triclinic C26H22MnN12 [P-1, #2]; r2SCAN+rVV10; spin splitting between the valence band edges: 1.39 eV; E_CBM(opposite spin) − E_CBM: 0.11 eV
tetragonal OsBaRb2O4 [I-4, #82]; r2SCAN; spin splitting between the valence band edges: 1.29 eV; E_CBM(opposite spin) − E_CBM: 0.56 eV
monoclinic TiNaCs2F6 [C2/m, #12]; r2SCAN+U; spin splitting between the valence band edges: 4.59 eV; E_CBM(opposite spin) − E_CBM: 0.65 eV
triclinic SnMnLaCaO6 [P1, #1]; r2SCAN+U; spin splitting between the valence band edges: 1.49 eV; E_CBM(opposite spin) − E_CBM: 1.53 eV
rhombohedral Cr8Mn3NiS16 [R3m, #160]; r2SCAN; spin splitting between the valence band edges: 0.42 eV; E_CBM(opposite spin) − E_CBM: 0.78 eV
triclinic C18H30N8NiO10 [P-1, #2]; r2SCAN+rVV10; spin splitting between the valence band edges: 0.15 eV; E_CBM(opposite spin) − E_CBM: 0.00 eV
rhombohedral Ni3Na3IO8 [R-3m, #166]; r2SCAN+U; spin splitting between the valence band edges: 0.46 eV; E_CBM(opposite spin) − E_CBM: 0.10 eV
monoclinic Np3PbTl2O12 [C2/m, #12]; r2SCAN+U; spin splitting between the valence band edges: 0.07 eV; E_CBM(opposite spin) − E_CBM: 0.01 eV
rhombohedral CrGeSe3 [R-3, #148]; r2SCAN+rVV10; spin splitting between the valence band edges: 0.10 eV; E_CBM(opposite spin) − E_CBM: 0.13 eV
CsTl2MoCl6 [P21/c]; r2SCAN+U+rVV10; spin splitting between the valence band edges: 0.65 eV; E_CBM(opposite spin) − E_CBM: 0.26 eV
orthorhombic CrMg14CaO16 [Pmmm, #47]; r2SCAN+U; spin splitting between the valence band edges: 4.04 eV; E_CBM(opposite spin) − E_CBM: 0.33 eV
monoclinic NpK2RbCl6 [P21/c, #14]; r2SCAN+U; spin splitting between the valence band edges: 2.38 eV; E_CBM(opposite spin) − E_CBM: 0.74 eV
monoclinic Sr2MnP3O11 [P21/c, #14]; r2SCAN+U; spin splitting between the valence band edges: 0.41 eV; E_CBM(opposite spin) − E_CBM: 2.35 eV
monoclinic Fe5O7 [Cm, #8]; r2SCAN+U; spin splitting between the valence band edges: 0.91 eV; E_CBM(opposite spin) − E_CBM: 0.06 eV
EuAl2S4 [Cccm]; r2SCAN; spin splitting between the valence band edges: 2.77 eV; E_CBM(opposite spin) − E_CBM: 0.40 eV
Rb2KNiF6 [I4/mmm]; r2SCAN+U; spin splitting between the valence band edges: 1.03 eV; E_CBM(opposite spin) − E_CBM: 1.40 eV
Al2PuCl8 [C2/c]; r2SCAN+rVV10; spin splitting between the valence band edges: 4.50 eV; E_CBM(opposite spin) − E_CBM: 0.63 eV
cubic Cr4MnMgSe8 [F-43m, #216]; r2SCAN; spin splitting between the valence band edges: 0.58 eV; E_CBM(opposite spin) − E_CBM: 0.65 eV
triclinic MnLiNa2Cl6 [P1, #1]; r2SCAN+U; spin splitting between the valence band edges: 0.56 eV; E_CBM(opposite spin) − E_CBM: 2.63 eV
Cs2LiGdCl6 [Fm-3m]; r2SCAN+rVV10; spin splitting between the valence band edges: 0.00 eV; E_CBM(opposite spin) − E_CBM: 0.96 eV
NaPbCrCl6 [P-31c]; r2SCAN+U+rVV10; spin splitting between the valence band edges: 0.31 eV; E_CBM(opposite spin) − E_CBM: 1.33 eV
U2Ta6O19 [Cmcm]; r2SCAN+U; spin splitting between the valence band edges: 2.19 eV; E_CBM(opposite spin) − E_CBM: 0.11 eV
trigonal TlCrS2O8 [P-3, #147]; r2SCAN+U; spin splitting between the valence band edges: 0.36 eV; E_CBM(opposite spin) − E_CBM: 0.81 eV
orthorhombic Ni2La3RaO8 [Amm2, #38]; r2SCAN+U; spin splitting between the valence band edges: 0.42 eV; E_CBM(opposite spin) − E_CBM: 1.67 eV